{"compound": "MoRu2Ni", "system": "(100) film, about 8 Å thick ({11-20} on the underlying hexagonal axes), with Cu for the outermost Ni", "method": "HSE06", "WF [eV]": 4.32}
{"compound": "Pt5Pd(110)", "space_group": "P4/mmm, #123", "system": "7.8 Å film", "method": "HSE06", "WF [eV]": 5.54}
{"compound": "Pd5Ag(010)", "space_group": "Cmmm, #65", "system": "11.7 Å film", "method": "r2SCAN", "WF [eV]": 5.05}
{"compound": "HfTa2Se6", "space_group": "C2/m, #12", "system": "free-standing 2D crystal, 1 layer", "method": "rVV10", "WF [eV]": 4.99}
{"compound": "Sr4Ca3Zn2", "space_group": "C2/m", "system": "(010) surface, 6.3 Å film", "method": "PBEsol", "WF [eV]": 2.78}
{"compound": "WCoPt2(100)", "space_group": "I4/mmm, #139", "system": "7.5 Å film", "method": "PBEsol", "WF [eV]": 5.33}
{"compound": "TiPd2Zn3(110)", "space_group": "P4mm, #99", "system": "4.5 Å film", "method": "HSE06", "WF [eV]": 4.36}
{"compound": "HfTiV2N4(11-20)", "space_group": "R3m, #160", "system": "7.5 Å film", "method": "PBEsol", "WF [eV]": 3.51}